First-principles data

Compound  Space group  Case  Theory  Result
MnFe3Al4  I4/mmm  (110) surface  r2SCAN  E_surf 1.74 J/m^2
orthorhombic InGaAs2  Pmc21  -  r2SCAN with spin-orbit coupling  overall weight of one spin axis in the VB-edge spin texture with the r2SCAN meta-GGA 79 %; CBM spin splitting (r2SCAN) 0.000 meV; linear spin-splitting coefficient at the conduction band minimum (r2SCAN) 0.32 eV Å; Rashba character of the spin texture around the conduction band minimum in r²SCAN 97 %; fraction of the CBM spin texture along a single axis (r2SCAN) 68 %; overall uniaxial spin fraction at the conduction band minimum in r²SCAN 67 %
monoclinic LiCuO2  P21/c  -  r2SCAN+U  mean specific surface energy of the Wulff polyhedron 0.98 J/m^2; area fraction of the dominant facet family in the Wulff shape 36 %; flatness of the crystal's equilibrium form 1.7; elongation of the equilibrium crystal habit 1.22; formation energy of a 5 nm nanoparticle -1.155 eV atom⁻¹
tetragonal Pt4Zn (121) surface  I4/m  -  r2SCAN  workfunction 5.48 eV